DFT results

[r²SCAN+D3(BJ)] demicheleite-(Br) (bismuth sulfobromide) (Pnma, #62), +2.4% uniaxial strain along [010]: d_max from S to its first coordination shell = 2.742 Å, mean transverse strain ε_trans = -0.887 %
[PBE+D3(BJ)] ZrPtS4 (P2/m, #10), +1% uniaxial strain along [001]: d_max from S to its first coordination shell = 2.557 Å, mean transverse strain ε_trans = -0.231 %
[rev-vdW-DF2] Ge4SSe2Te (Pm), -1% uniaxial strain along [100]: d_max from S to its first coordination shell = 2.521 Å, mean transverse strain ε_trans = 0.322 %
[DFT (LDA)] ordered PbS0.25Se0.25Te0.5 (C2/m, #12), +0.75% uniaxial strain along [100]: d_max from S to its first coordination shell = 2.965 Å, mean transverse strain ε_trans = -0.256 %
[DFT-PBEsol] ordered SnS0.2Se0.4Te0.4 (Imm2, #44), +1% biaxial strain in the (100) plane: d_max from S to its first coordination shell = 3.085 Å, (100) out-of-plane strain = -0.778 %
[DFT (LDA)] TaVS5 (Pm, #6), at 7.5 GPa: d_max from S to its first coordination shell = 2.384 Å, relative volume variation = -15.75 %
[PBE+D3(BJ)] W2MoReS8 (Pmm2, #25), -0.75% biaxial strain in the (010) plane: d_max from S to its first coordination shell = 2.432 Å
[PBE+D3(BJ)] WSnS4 (Pmma, #51), -0.5% uniaxial strain along [010]: d_max from S to its first coordination shell = 2.430 Å, mean transverse strain ε_trans = 0.077 %
[DFT-PBEsol] CuTaS3 (Pnma, #62), +1.2% biaxial strain in the (001) plane: d_max from S to its first coordination shell = 2.675 Å, (001) out-of-plane strain = -0.885 %
[DFT-PBEsol] ordered Zn0.25Cd0.75S (Cm, #8), +1% uniaxial strain along [001]: d_max from S to its first coordination shell = 2.549 Å, mean transverse strain ε_trans = -0.351 %
[rev-vdW-DF2] ordered SnS0.75Se0.25 (Imm2, #44), -1% uniaxial strain along [100]: d_max from S to its first coordination shell = 2.936 Å, mean transverse strain ε_trans = 0.300 %
[DFT-r2SCAN] ordered PbS0.5Te0.5 (Pmm2, #25), +3% biaxial strain in the (100) plane: d_max from S to its first coordination shell = 3.661 Å, (100) out-of-plane strain = -1.942 %